Relaxed structures from a DFT study of HNMe2 adsorbed on bare Cu(110)

They can include metastable forms and reference structures, such as a clean host or a free molecule. Learned potentials proposed many of the starting structures, and made any amorphous part.

A slab (C2Cu72H7N), relaxed in r2SCAN+rVV10 with the first 24 atoms held:
82
Lattice="10.07 0 0 0 10.6809 0 0 0 27" pbc="T T F"
Cu 1.259 1.78 5
Cu 3.776 1.78 5
Cu 6.294 1.78 5
Cu 8.811 1.78 5
Cu 1.259 5.34 5
Cu 3.776 5.34 5
Cu 6.294 5.34 5
Cu 8.811 5.34 5
Cu 1.259 8.901 5
Cu 3.776 8.901 5
Cu 6.294 8.901 5
Cu 8.811 8.901 5
Cu 0 0 6.259
Cu 2.518 0 6.259
Cu 5.035 0 6.259
Cu 7.553 0 6.259
Cu 0 3.56 6.259
Cu 2.518 3.56 6.259
Cu 5.035 3.56 6.259
Cu 7.553 3.56 6.259
Cu 0 7.121 6.259
Cu 2.518 7.121 6.259
Cu 5.035 7.121 6.259
Cu 7.553 7.121 6.259
Cu 1.259 1.78 7.509
Cu 3.777 1.781 7.511
Cu 6.298 1.777 7.508
Cu 8.808 1.777 7.506
Cu 1.259 5.341 7.508
Cu 3.776 5.341 7.508
Cu 6.293 5.341 7.508
Cu 8.812 5.341 7.508
Cu 1.259 8.902 7.509
Cu 3.776 8.902 7.509
Cu 6.298 8.904 7.505
Cu 8.809 8.905 7.506
Cu 2.518 0.001 8.758
Cu 5.039 0.001 8.751
Cu 7.553 0.001 8.818
Cu 10.068 0.001 8.753
Cu 0.001 3.562 8.755
Cu 2.518 3.564 8.758
Cu 5.035 3.562 8.757
Cu 7.553 3.562 8.755
Cu 0.001 7.122 8.755
Cu 2.518 7.118 8.757
Cu 5.035 7.12 8.755
Cu 7.553 7.12 8.755
Cu 1.263 1.79 10.062
Cu 3.773 1.792 10.064
Cu 6.294 1.782 10.062
Cu 8.812 1.782 10.058
Cu 1.259 5.342 10.065
Cu 3.777 5.34 10.066
Cu 6.291 5.343 10.063
Cu 8.815 5.344 10.062
Cu 1.264 8.89 10.06
Cu 3.772 8.89 10.06
Cu 6.294 8.901 10.056
Cu 8.81 8.902 10.062
Cu 2.52 -0.001 11.199
Cu 5.002 0.001 11.161
Cu 2.517 3.566 11.205
Cu 5.04 3.56 11.202
Cu 7.553 3.571 11.191
Cu 10.067 3.563 11.197
Cu 2.518 7.116 11.204
Cu 5.037 7.121 11.196
Cu 7.553 7.119 11.193
Cu 10.068 7.124 11.199
Cu 0.032 10.676 11.162
Cu 7.552 10.672 11.293
N 7.479 0.251 13.323
H 7.073 1.183 13.384
H 9.416 1.051 13.507
H 5.575 10.065 13.567
H 6.937 8.966 13.811
H 9.283 9.99 13.829
C 8.8 0.278 13.972
C 6.579 9.981 13.994
H 8.716 0.477 15.046
H 6.534 10.164 15.074

A slab (C2Cu72H7N), relaxed in r2SCAN+rVV10 with the first 24 atoms held:
82
Lattice="10.07 0 0 0 10.6809 0 0 0 27" pbc="T T F"
Cu 1.259 1.78 5
Cu 3.776 1.78 5
Cu 6.294 1.78 5
Cu 8.811 1.78 5
Cu 1.259 5.34 5
Cu 3.776 5.34 5
Cu 6.294 5.34 5
Cu 8.811 5.34 5
Cu 1.259 8.901 5
Cu 3.776 8.901 5
Cu 6.294 8.901 5
Cu 8.811 8.901 5
Cu 0 0 6.259
Cu 2.518 0 6.259
Cu 5.035 0 6.259
Cu 7.553 0 6.259
Cu 0 3.56 6.259
Cu 2.518 3.56 6.259
Cu 5.035 3.56 6.259
Cu 7.553 3.56 6.259
Cu 0 7.121 6.259
Cu 2.518 7.121 6.259
Cu 5.035 7.121 6.259
Cu 7.553 7.121 6.259
Cu 1.259 1.781 7.508
Cu 3.776 1.78 7.508
Cu 6.293 1.78 7.508
Cu 8.812 1.781 7.508
Cu 1.259 5.342 7.509
Cu 3.776 5.342 7.509
Cu 6.297 5.344 7.504
Cu 8.808 5.344 7.506
Cu 1.259 8.902 7.509
Cu 3.776 8.902 7.511
Cu 6.297 8.898 7.508
Cu 8.808 8.898 7.506
Cu 0.001 0.003 8.756
Cu 2.517 0.004 8.758
Cu 5.034 0.003 8.756
Cu 7.553 0.002 8.754
Cu 0.001 3.561 8.755
Cu 2.517 3.558 8.757
Cu 5.034 3.56 8.755
Cu 7.553 3.56 8.755
Cu 2.518 7.122 8.758
Cu 5.038 7.122 8.75
Cu 7.552 7.121 8.817
Cu 10.067 7.122 8.752
Cu 1.259 1.782 10.066
Cu 3.776 1.78 10.066
Cu 6.291 1.783 10.063
Cu 8.814 1.784 10.062
Cu 1.264 5.33 10.06
Cu 3.772 5.33 10.059
Cu 6.293 5.341 10.055
Cu 8.809 5.342 10.061
Cu 1.263 8.912 10.062
Cu 3.772 8.913 10.064
Cu 6.293 8.904 10.06
Cu 8.812 8.903 10.058
Cu 2.517 0.006 11.205
Cu 5.04 0 11.202
Cu 7.553 0.011 11.19
Cu 10.066 0.003 11.197
Cu 2.518 3.556 11.204
Cu 5.037 3.561 11.196
Cu 7.552 3.559 11.193
Cu 10.067 3.564 11.199
Cu 0.032 7.116 11.161
Cu 2.519 7.12 11.198
Cu 5.001 7.122 11.159
Cu 7.551 7.113 11.29
N 7.483 7.373 13.318
H 7.111 8.319 13.383
H 9.447 8.104 13.508
H 5.547 6.58 13.566
H 6.864 5.427 13.797
H 9.253 6.365 13.816
C 6.548 6.454 13.987
C 8.804 7.348 13.967
H 8.728 7.543 15.043
H 6.515 6.632 15.068

A slab (C2Cu72H7N), relaxed in r2SCAN+rVV10 with the first 24 atoms held:
82
Lattice="10.07 0 0 0 10.6809 0 0 0 27" pbc="T T F"
Cu 1.259 1.78 5
Cu 3.776 1.78 5
Cu 6.294 1.78 5
Cu 8.811 1.78 5
Cu 1.259 5.34 5
Cu 3.776 5.34 5
Cu 6.294 5.34 5
Cu 8.811 5.34 5
Cu 1.259 8.901 5
Cu 3.776 8.901 5
Cu 6.294 8.901 5
Cu 8.811 8.901 5
Cu 0 0 6.259
Cu 2.518 0 6.259
Cu 5.035 0 6.259
Cu 7.553 0 6.259
Cu 0 3.56 6.259
Cu 2.518 3.56 6.259
Cu 5.035 3.56 6.259
Cu 7.553 3.56 6.259
Cu 0 7.121 6.259
Cu 2.518 7.121 6.259
Cu 5.035 7.121 6.259
Cu 7.553 7.121 6.259
Cu 1.259 1.779 7.51
Cu 3.777 1.779 7.51
Cu 6.297 1.776 7.507
Cu 8.808 1.776 7.505
Cu 1.259 5.34 7.508
Cu 3.776 5.34 7.508
Cu 6.293 5.34 7.508
Cu 8.812 5.341 7.508
Cu 1.259 8.9 7.511
Cu 3.776 8.901 7.509
Cu 6.297 8.905 7.506
Cu 8.808 8.904 7.509
Cu 2.518 -0.001 8.759
Cu 5.038 -0.001 8.753
Cu 7.553 -0.001 8.82
Cu 10.067 -0.001 8.75
Cu 0.001 3.561 8.755
Cu 2.518 3.563 8.757
Cu 5.035 3.559 8.755
Cu 7.553 3.56 8.755
Cu 0.001 7.12 8.757
Cu 2.518 7.118 8.758
Cu 5.035 7.119 8.755
Cu 7.553 7.12 8.755
Cu 1.263 1.791 10.061
Cu 3.771 1.791 10.062
Cu 6.296 1.778 10.063
Cu 8.812 1.779 10.056
Cu 1.26 5.342 10.065
Cu 3.776 5.338 10.065
Cu 6.291 5.338 10.061
Cu 8.815 5.34 10.062
Cu 1.264 8.89 10.065
Cu 3.773 8.892 10.063
Cu 6.293 8.901 10.058
Cu 8.812 8.9 10.064
Cu 0.034 0 11.161
Cu 2.516 0.001 11.201
Cu 5.004 0.007 11.165
Cu -0.001 3.562 11.195
Cu 2.518 3.565 11.205
Cu 5.038 3.557 11.199
Cu 7.553 3.565 11.191
Cu 2.519 7.115 11.205
Cu 5.038 7.117 11.195
Cu 7.552 7.112 11.191
Cu 10.067 7.121 11.202
Cu 7.553 0.004 11.301
N 7.629 10.516 13.341
H 6.004 9.19 13.504
H 8.289 9.751 13.46
H 9.165 1.255 13.571
H 5.611 0.219 13.768
H 7.527 1.883 13.77
C 8.181 1.036 13.988
C 6.352 10.119 13.958
H 6.454 9.986 15.041
H 8.257 0.908 15.074

A slab (C2Cu72H7N), relaxed in r2SCAN+rVV10 with the first 24 atoms held:
82
Lattice="10.07 0 0 0 10.6809 0 0 0 27" pbc="T T F"
Cu 1.259 1.78 5
Cu 3.776 1.78 5
Cu 6.294 1.78 5
Cu 8.811 1.78 5
Cu 1.259 5.34 5
Cu 3.776 5.34 5
Cu 6.294 5.34 5
Cu 8.811 5.34 5
Cu 1.259 8.901 5
Cu 3.776 8.901 5
Cu 6.294 8.901 5
Cu 8.811 8.901 5
Cu 0 0 6.259
Cu 2.518 0 6.259
Cu 5.035 0 6.259
Cu 7.553 0 6.259
Cu 0 3.56 6.259
Cu 2.518 3.56 6.259
Cu 5.035 3.56 6.259
Cu 7.553 3.56 6.259
Cu 0 7.121 6.259
Cu 2.518 7.121 6.259
Cu 5.035 7.121 6.259
Cu 7.553 7.121 6.259
Cu 1.26 1.779 7.509
Cu 3.777 1.778 7.51
Cu 6.297 1.776 7.508
Cu 8.808 1.776 7.505
Cu 1.26 5.34 7.508
Cu 3.777 5.34 7.508
Cu 6.294 5.34 7.508
Cu 8.813 5.34 7.509
Cu 1.259 8.9 7.511
Cu 3.777 8.9 7.509
Cu 6.298 8.905 7.506
Cu 8.808 8.904 7.509
Cu 7.553 -0.001 8.82
Cu 10.067 -0.001 8.75
Cu 0.001 3.56 8.755
Cu 2.519 3.562 8.757
Cu 5.036 3.558 8.756
Cu 7.553 3.56 8.756
Cu 0.002 7.118 8.757
Cu 2.518 7.117 8.758
Cu 5.035 7.118 8.755
Cu 7.553 7.119 8.755
Cu 2.518 10.68 8.759
Cu 5.038 10.68 8.754
Cu 1.264 1.791 10.06
Cu 3.773 1.79 10.061
Cu 6.298 1.777 10.065
Cu 8.812 1.778 10.058
Cu 1.26 5.341 10.066
Cu 3.777 5.338 10.066
Cu 6.292 5.336 10.062
Cu 8.816 5.338 10.063
Cu 1.264 8.889 10.065
Cu 3.774 8.891 10.063
Cu 6.294 8.899 10.058
Cu 8.814 8.899 10.062
Cu 0.037 -0.001 11.16
Cu 2.518 0.001 11.2
Cu 5.006 0.005 11.165
Cu 0 3.559 11.196
Cu 2.519 3.564 11.205
Cu 5.039 3.556 11.2
Cu 7.554 3.562 11.194
Cu 2.52 7.114 11.205
Cu 5.04 7.116 11.196
Cu 7.554 7.109 11.19
Cu 10.067 7.12 11.203
Cu 7.554 0.005 11.3
N 7.663 10.401 13.325
H 8.163 9.514 13.37
H 5.819 9.407 13.508
H 9.472 0.771 13.566
H 8.011 1.723 13.84
H 5.778 0.464 13.869
C 8.471 0.747 14.003
C 6.359 10.227 13.985
H 8.546 0.553 15.079
H 6.476 10.013 15.054

A slab (C2Cu72H7N), relaxed in rev-vdW-DF2 with the first 24 atoms held:
82
Lattice="10.204 0 0 0 10.8229 0 0 0 27.3591" pbc="T T F"
Cu 1.276 1.804 5.066
Cu 3.826 1.804 5.066
Cu 6.378 1.804 5.066
Cu 8.928 1.804 5.066
Cu 1.276 5.411 5.066
Cu 3.826 5.411 5.066
Cu 6.378 5.411 5.066
Cu 8.928 5.411 5.066
Cu 1.276 9.019 5.066
Cu 3.826 9.019 5.066
Cu 6.378 9.019 5.066
Cu 8.928 9.019 5.066
Cu 0 0 6.342
Cu 2.551 0 6.342
Cu 5.102 0 6.342
Cu 7.653 0 6.342
Cu 0 3.607 6.342
Cu 2.551 3.607 6.342
Cu 5.102 3.607 6.342
Cu 7.653 3.607 6.342
Cu 0 7.216 6.342
Cu 2.551 7.216 6.342
Cu 5.102 7.216 6.342
Cu 7.653 7.216 6.342
Cu 1.276 1.804 7.61
Cu 3.827 1.804 7.61
Cu 6.377 1.804 7.61
Cu 8.93 1.804 7.609
Cu 1.276 5.412 7.611
Cu 3.827 5.412 7.612
Cu 6.381 5.416 7.608
Cu 8.925 5.417 7.607
Cu 1.276 9.019 7.611
Cu 3.827 9.019 7.612
Cu 6.381 9.014 7.608
Cu 8.925 9.014 7.607
Cu 0 -0.001 8.868
Cu 2.552 0.003 8.872
Cu 5.102 0 8.87
Cu 0.001 3.609 8.868
Cu 2.552 3.605 8.872
Cu 5.102 3.608 8.87
Cu 7.653 3.609 8.866
Cu 2.552 7.215 8.873
Cu 5.105 7.215 8.862
Cu 7.653 7.215 8.941
Cu 10.203 7.215 8.865
Cu 7.653 10.822 8.866
Cu 1.278 1.804 10.195
Cu 3.827 1.804 10.198
Cu 6.372 1.804 10.19
Cu 8.933 1.804 10.188
Cu 1.281 5.402 10.194
Cu 3.821 5.401 10.195
Cu 6.378 5.414 10.194
Cu 8.929 5.414 10.19
Cu 1.281 9.029 10.195
Cu 3.822 9.03 10.195
Cu 6.377 9.017 10.194
Cu 8.928 9.016 10.192
Cu 5.105 -0.001 11.349
Cu 7.652 0.012 11.332
Cu 10.202 0.002 11.344
Cu 5.105 3.609 11.349
Cu 7.652 3.596 11.332
Cu 10.203 3.605 11.342
Cu 0.033 7.216 11.313
Cu 5.066 7.215 11.308
Cu 2.551 0.006 11.355
Cu 2.551 3.602 11.355
Cu 2.551 7.215 11.353
Cu 7.658 7.215 11.461
N 7.55 7.198 13.53
H 7.755 5.102 13.705
H 6.537 7.131 13.69
H 7.482 9.303 13.713
H 9.261 6.027 13.915
H 9.095 8.579 13.923
C 8.186 6.014 14.142
C 8.026 8.453 14.147
H 8.045 6.004 15.237
H 7.884 8.441 15.242

A slab (C2Cu72H7N), relaxed in vdW-DF2 with the first 24 atoms held:
82
Lattice="10.6168 0 0 0 11.2608 0 0 0 28.4661" pbc="T T F"
Cu 1.327 1.877 5.271
Cu 3.981 1.877 5.271
Cu 6.636 1.877 5.271
Cu 9.289 1.877 5.271
Cu 1.327 5.63 5.271
Cu 3.981 5.63 5.271
Cu 6.636 5.63 5.271
Cu 9.289 5.63 5.271
Cu 1.327 9.384 5.271
Cu 3.981 9.384 5.271
Cu 6.636 9.384 5.271
Cu 9.289 9.384 5.271
Cu 0 0 6.599
Cu 2.655 0 6.599
Cu 5.308 0 6.599
Cu 7.963 0 6.599
Cu 0 3.753 6.599
Cu 2.655 3.753 6.599
Cu 5.308 3.753 6.599
Cu 7.963 3.753 6.599
Cu 0 7.508 6.599
Cu 2.655 7.508 6.599
Cu 5.308 7.508 6.599
Cu 7.963 7.508 6.599
Cu 1.328 1.877 7.924
Cu 3.981 1.877 7.924
Cu 6.634 1.877 7.924
Cu 9.291 1.877 7.923
Cu 1.328 5.631 7.925
Cu 3.982 5.631 7.925
Cu 6.642 5.637 7.923
Cu 9.284 5.638 7.921
Cu 1.328 9.384 7.925
Cu 3.982 9.384 7.926
Cu 6.642 9.378 7.923
Cu 9.284 9.377 7.922
Cu -0.001 -0.001 9.217
Cu 2.655 0.005 9.222
Cu 5.309 -0.001 9.219
Cu 2.655 3.749 9.221
Cu -0.001 3.755 9.217
Cu 5.309 3.755 9.219
Cu 7.963 3.756 9.214
Cu 2.655 7.507 9.219
Cu 5.313 7.507 9.208
Cu 10.615 7.507 9.209
Cu 7.963 11.259 9.214
Cu 7.963 7.508 9.315
Cu 1.327 1.877 10.627
Cu 3.983 1.877 10.63
Cu 6.63 1.877 10.622
Cu 9.292 1.877 10.62
Cu 1.335 5.615 10.621
Cu 3.973 5.614 10.621
Cu 6.635 5.64 10.627
Cu 9.29 5.638 10.623
Cu 1.335 9.4 10.622
Cu 3.973 9.401 10.622
Cu 6.635 9.375 10.628
Cu 9.29 9.377 10.622
Cu 0.05 7.507 11.744
Cu 5.252 7.507 11.741
Cu 2.654 0.01 11.797
Cu 7.961 0.007 11.771
Cu 10.613 0.001 11.783
Cu 2.654 3.744 11.797
Cu 7.961 3.746 11.771
Cu 5.313 3.757 11.789
Cu 10.613 3.753 11.783
Cu 2.653 7.507 11.789
Cu 5.313 11.258 11.789
Cu 7.973 7.508 11.921
N 7.852 7.513 14.081
H 6.843 7.541 14.231
H 7.862 5.401 14.277
H 7.98 9.621 14.277
H 9.438 6.176 14.502
H 9.51 8.76 14.504
C 8.372 6.261 14.712
C 8.44 8.734 14.713
H 8.217 6.269 15.797
H 8.284 8.735 15.798
